Compound & Symmetry & System & Functional & Remark & Result \\
\hline
Si (silicon) & Fd-3m & periodically ordered alloy containing 1 Ge_Si per 8 Si lattice sites, neutral Si7Ge cell of symmetry P-43m, in shear on (111) along [11-2], other stresses relaxed & HSE06 on r²SCAN geometries & on a coarse k-mesh that may miss the band edges & bandgap between the highest occupied and lowest unoccupied states at the maximum of the r2SCAN stress–strain curve (zero if the guest species contributes free carriers) 0.00 eV \\
Σ5 (310)[001] symmetric tilt grain boundary in rutile SnO2 & - & - & HSE & from thin grains and few k-points, so it can be tenths of an eV off & theoretical band-gap energy 2.81 eV; highest occupied level minus bulk valence band maximum 0.01 eV; lowest unoccupied level measured from the bulk CBM -0.10 eV \\
Σ3 (110) twist grain boundary in diamond-cubic Ge & - & - & r²SCAN & from thin grains and few k-points, so it can be tenths of an eV off & theoretical band-gap energy 0.34 eV \\
GaAs (gallium arsenide) & F-43m & under a constant hydrostatic pressure of 8 GPa, in tension along [111], other stresses relaxed, stress and strain counted from the hydrostatic state & HSE06 on r²SCAN geometries & on a coarse k-mesh that may miss the band edges & E_g at the highest stress reached with r2SCAN 0.00 eV \\
InP (indium phosphide) & F-43m & periodically ordered alloy containing 1 S_P per 8 P lattice sites, neutral In8P7S cell of symmetry F-43m, in shear on (111) along [11-2], other stresses relaxed & HSE06 on r²SCAN geometries & on a coarse k-mesh that may miss the band edges & bandgap between the highest occupied and lowest unoccupied states at the maximum of the r2SCAN stress–strain curve (zero if the guest species contributes free carriers) 0.00 eV \\
AlN & P63mc & ordered alloy with Y on 1 of 8 Al sites, wurtzite structure, neutral Al7YN8 cell of symmetry P3m1, in tension along [0001], other stresses relaxed & HSE06 on r²SCAN geometries & on a coarse k-mesh that may miss the band edges & bandgap between the highest occupied and lowest unoccupied states at the maximum of the r2SCAN stress–strain curve (zero if the guest species contributes free carriers) 3.32 eV \\
CaF2 & Fm-3m & cleavage on the (311) plane, fluorite-type structure, a corrugated cut whose sides interlock by 0.82 Å, with F outermost on both sides & r²SCAN & this cut was chosen for its relaxed work, and a flat one may break fewer bonds; on a k-mesh that may miss the band edges & theoretical band gap of the widely separated, unrelaxed cleaved halves 5.87 eV \\
BN (boron nitride) & F-43m & in shear on (111) along [11-2], other stresses relaxed & r²SCAN & on a k-mesh that may miss the band edges & theoretical E_gap (shear strain = 32.4%) 1.22 eV \\
SiO2 (silica) & P3121 & α-quartz structure, in compression along [10-10], other stresses relaxed & r²SCAN & on a k-mesh that may miss the band edges & theoretical band-gap energy at 22% strain in compression 5.98 eV; theoretical band-gap energy at 23% strain in compression 5.84 eV; theoretical band-gap energy at 24% strain in compression 5.69 eV \\
ZnO (zinc oxide) & P63mc & wurtzite structure, in tension along [2-1-10], other stresses relaxed & r²SCAN & on a k-mesh that may miss the band edges & theoretical E_gap (tensile strain = 12.5%) 1.16 eV; theoretical E_gap (tensile strain = 15%) 1.18 eV; theoretical E_gap (tensile strain = 17.5%) 1.23 eV; theoretical E_gap (tensile strain = 18.8%) 1.28 eV; theoretical E_gap (tensile strain = 20%) 1.37 eV \\
free-standing monolayer 1T-PtSe2 & - & - & G₀W₀@r²SCAN & - & theoretical energy gap 2.35 eV \\
Σ29 (520)[001] symmetric tilt grain boundary in diamond-cubic C & - & - & r²SCAN & from thin grains and few k-points, so it can be tenths of an eV off & theoretical band-gap energy 4.03 eV \\
BaTiO3 (barium titanate) & P4mm & tetragonal perovskite structure, in tension along [110], other stresses relaxed & r²SCAN & in r2SCAN the structure is unstable, or nearly so, even before it's strained; on a k-mesh that may miss the band edges & theoretical E_gap (tensile strain = 42.5%) 0.04 eV; theoretical E_gap (tensile strain = 45%) 0.00 eV; theoretical E_gap (tensile strain = 47.5%) 0.00 eV; theoretical E_gap (tensile strain = 50%) 0.00 eV; theoretical E_gap (tensile strain = 52.5%) 0.00 eV \\
LiTaO3 (lithium tantalate) & R3c & LiNbO3-type structure, in uniaxial strain normal to (10-10), lateral lattice held & HSE06 on r²SCAN geometries & on a coarse k-mesh that may miss the band edges & E_g at the highest stress reached with r2SCAN 4.88 eV \\
GaN (gallium nitride) & P63mc & wurtzite structure, under a constant hydrostatic pressure of 4 GPa, in tension along [2-1-10], other stresses relaxed, stress and strain counted from the hydrostatic state & HSE06 on r²SCAN geometries & on a coarse k-mesh that may miss the band edges & E_g at the highest stress reached with r2SCAN 2.01 eV \\
InSb (indium antimonide) & F-43m & in tension along [110], other stresses relaxed & HSE06 on r²SCAN geometries & on a coarse k-mesh that may miss the band edges & E_g at the highest stress reached with r2SCAN 0.00 eV \\
the (-113) twin boundary in monoclinic HfO2 & - & - & r²SCAN & from thin grains and few k-points, so it can be tenths of an eV off; may depend on the cell's size & theoretical band-gap energy 4.44 eV \\
(212) twin boundary in rutile TiO2 & - & - & HSE & from thin grains and few k-points, so it can be tenths of an eV off; the two grains' band edges are offset, which narrows the gap; may depend on the cell's size & theoretical band-gap energy 3.48 eV; highest occupied level minus bulk valence band maximum -0.14 eV; lowest unoccupied level measured from the bulk CBM 0.12 eV \\